Calculations on CoFe2Ir6Zr3 in C2/m, monoclinic with GGA-PBEsol (remark: without LO-TO splitting) yield a highest phonon wavenumber at q = 0 (without LO–TO splitting) of 247 cm-1. With vdW-DF-cx, we obtain for Hf3Ni6Zn2Ga in Immm an electronic DOS in a window of about ±0.4 eV centered on the Fermi energy of 0.670 states/eV per atom. Calculations on MgZn2CdTe4 in Pm with GGA-PBEsol yield a m_e* of 0.09 m_0. Calculations on Zn2Si2PAs3 in C2, monoclinic ((001)-plane biaxial strain: +3%) with r²SCAN+D4 yield a strain energy per atom of 17.95 meV atom⁻¹ and a mean biaxial stress (tension positive) of 4.497 GPa. Calculations on SrNi2As2 in I4/mmm (+3% biaxial strain in the (100) plane) with r²SCAN (remark: without LO-TO splitting) yield a highest phonon wavenumber at q = 0 (without LO–TO splitting) of 245 cm-1. Calculations on ordered Hf0.5Ti0.5Mn2 in F-43m, cubic with mBEEF (remark: doubtful) yield an electronic DOS in a window of about ±0.2 eV centered on the Fermi energy of 0.777 states/eV per atom, a spin polarization near E_F of 30.19 % and a largest local spin magnetic moment μ_spin of 1.307 μB. With r²SCAN+SOC, we obtain for MoNb5 in Cmmm, orthorhombic an average volume per atom of 17.6 Å³ per atom. Calculations on AlCo3Sc2 in R-3m, rhombohedral with r²SCAN yield an average volume per atom of 14.0 Å³ per atom. Calculations on AlIn2AsSb2 in P3m1, trigonal with LC-ωPBE yield a calculated VBM–CBM gap of 4.61 eV. With GGA-PBEsol, we obtain for In5GaAs2Bi4 in C2, monoclinic (same cell size and shape as In5GaAs2Sb4) (remark: without LO-TO splitting) a highest phonon wavenumber at q = 0 (without LO–TO splitting) of 229 cm-1. Calculations on Mg2SeTe in R-3m (+1% uniaxial strain along [1-100]) with SOGGA11 yield an average volume per atom of 23.2 Å³ per atom. With DFT-LDA, we obtain for SnZr6Mg in P-6m2, hexagonal an electronic DOS in a window of about ±0.2 eV centered on the Fermi energy of 0.758 states/eV per atom. With GGA-PBEsol, we obtain for LuCuOS in R-3m a m_e* of 0.29 m_0. With HSE, we obtain for MgHg5Se2Te4 in P3m1, trigonal (remark: doubtful: it includes the strain energy of another functional's geometry) an E_f of -0.40 eV/atom. Calculations on 1T-HfSe2 in P-3m1 with HSE06+D3 yield an average volume per atom of 25.5 Å³ per atom. Calculations on Ti2ZrPb3O9 in P4mm, tetragonal with r²SCAN+rVV10 (remark: doubtful: it relaxed to a cell whose proportions differ from the given one's by over 8%) yield a m_e* of 0.88 m_0. With GGA-PBEsol, we obtain for Sc4N2O3 in C2/m, monoclinic a lowest optical-branch frequency at the BZ center (negative for an imaginary mode) of 146.7 cm-1, a relative permittivity ε_r (electronic contribution, averaged over directions) of 6.017 and a zero-frequency electronic refractive index (directional average) of 2.453. Calculations on Sn2NiRuV2 in I-42d, tetragonal (same cell size and shape as Ta2RuNiSn2) with r²SCAN yield a calculated VBM–CBM gap of 0.35 eV. Calculations on AlB2N3 in I-4m2, tetragonal with PBEsol0 yield a calculated E_g^dir of 5.652 eV. With DFT-LDA, we obtain for NiPtH6 in R-3 an electronic DOS in a window of about ±0.2 eV centered on the Fermi energy of 0.152 states/eV per atom. Calculations on AlYF6 in Fm-3m, cubic ((001)-plane biaxial strain: +1.5%) with GGA-PBEsol (remark: without LO-TO splitting) yield a highest phonon wavenumber at q = 0 (without LO–TO splitting) of 624 cm-1. Calculations on MoHfSe3Te in P3m1, trigonal (same cell size and shape as TiMoSe3Te) with DFT-LDA yield an electronic DOS in a window of about ±0.2 eV centered on the Fermi energy of 0.241 states/eV per atom. With rVV10, we obtain for Mo2VS3Se3 in P3m1, trigonal an average volume per atom of 19.5 Å³ per atom. Calculations on AgCuBaGeS3Se in P1, triclinic with HSE yield an average volume per atom of 24.4 Å³ per atom. With RPA@r²SCAN, we obtain for PtLi5 in P-62m, hexagonal an E_f of -0.25 eV/atom. With r²SCAN+D3(BJ)-ATM, we obtain for Ga2InB2As5 in Imm2, orthorhombic a calculated VBM–CBM gap of 0.57 eV. Calculations on SnSc2CaO6 in R3, rhombohedral with GGA-PBEsol yield a second-order elastic constant C13 of 100.1 GPa, a second-order elastic constant C33 of 216.6 GPa, a second-order elastic constant C44 of 71.12 GPa, a Poisson's ratio from the Hill-averaged bulk and shear moduli of 0.305, a longitudinal sound velocity v_l (polycrystalline) of 7.370 km/s and a shear sound speed (polycrystalline) of 3.900 km/s. With HSE, we obtain for ZrCdAg2S4 in I-42m, tetragonal ((100)-plane biaxial strain: -0.5%) a lowest optical-branch frequency at the BZ center (negative for an imaginary mode) of 40.95 cm-1. With HISS, we obtain for ReWS3Te in P3m1, trigonal ([0001], [1-100] shear strain component = +1.12%) an electronic DOS in a window of about ±0.2 eV centered on the Fermi energy of 0.343 states/eV per atom. With BLYP, we obtain for IrCuMg4 in P4/mmm (on the lattice of IrCuIn4) an electronic DOS in a window of about ±0.2 eV centered on the Fermi energy of 0.367 states/eV per atom. Calculations on Ba2SeS2 in Cmc21, orthorhombic with r²SCAN+D4 yield a m_e* of 0.52 m_0. With PBEsol+D3(BJ), we obtain for GaIn4P2Sb3 in R3m, rhombohedral an average volume per atom of 28.6 Å³ per atom.